{"formula": "gas-phase dissociation SnH2(OMe2) → SnH2 + Me2O", "xc": "CCSD(T)//ωB97X-D3(BJ)", "remark": "not checked against measurements", "0 K bond dissociation energy [eV]": 0.66}
{"formula": "gas-phase dissociation AuMe(NH3) → AuMe + NH3", "xc": "PBE0-D3(BJ)//ωB97X-D3(BJ)", "remark": "not checked against measurements", "0 K bond dissociation energy [eV]": 1.26}
{"formula": "gas-phase bond fission of GeH(NH2) yielding Ge(NH2) + H", "xc": "B2GP-PLYP-D3(BJ)//ωB97X-D3(BJ)", "remark": "not checked against measurements", "0 K bond dissociation energy [eV]": 2.85}
{"formula": "gas-phase dissociation Ga(NHMe)3 → Ga(NHMe)2 + NHMe", "xc": "PBE0-D3(BJ)//ωB97X-D3(BJ)", "remark": "not checked against measurements", "0 K bond dissociation energy [eV]": 3.33}